Simulation summary

Task: estimate the r2SCAN meta-GGA result for an In atom (bonded to 6 O; 2.68 Å from the defect) at interstitial H (charge +1; as a hydroxyl; nearest metals In at 2.6 Å, In at 2.7 Å, In at 2.7 Å, Zn at 2.7 Å and Zn at 3.6 Å) in low-density a-InGaZnO4 model with ρ = 5.24 g·cm⁻³ (remark: such values missed their lab check, which had only other elements; a learned potential made the glass).
Answer: quadrupole coupling C_Q of ¹¹⁵In -50 MHz and field-gradient asymmetry η 0.68